C₁₀H₁₀Fe in P2₁/c, at 2 GPa | DD-r2SCANH | calculated smallest direct gap 6.811 eV
C₄H₆ in C2/m, -0.75% biaxial strain in the (001) plane | r2SCAN | calculated smallest direct gap 5.325 eV
In₂NbO₈Ta in P2, -1.2% biaxial strain in the (010) plane | HSE06@PBE | calculated smallest direct gap 5.529 eV
BaNiO2 in Cmcm | HSE06 | calculated smallest direct gap 2.922 eV | directional harmonic mean hole mass ⟨1/m_h*⟩⁻¹ 1.605 m_0
O₆PbSr₂Ti in R-3 | QSGW | calculated smallest direct gap 4.546 eV
AcLi₃Sb₂ in P-3m1 | WC | calculated smallest direct gap 0.639 eV
F₃₀O₆S₇ in R-3 | r2SCAN+rVV10 | calculated smallest direct gap 3.884 eV
AlB₂P₃ in P6₃mc | HSE06 | calculated smallest direct gap 2.009 eV
AsBrS in P-1 | rVV10 (remark: doubtful: the cells may differ in a second way, such as a distortion that only some of them made, so their differences needn't come from the stated change) | calculated smallest direct gap 1.492 eV
AlSbSi in P3m1, -1.5% biaxial strain in the (11-20) plane | PBEsol (remark: doubtful: the gap is so narrow that the bands may be crossed or inverted) | calculated smallest direct gap 0.044 eV
AlRbS₂ in Ama2 | HSE06 | calculated smallest direct gap 4.299 eV | median optical excitation energy 8.489 eV | energy relative to the Immm phase -4.90 meV/atom
GaIn₂P₃ in P-4m2 | r2SCAN0 | calculated smallest direct gap 2.509 eV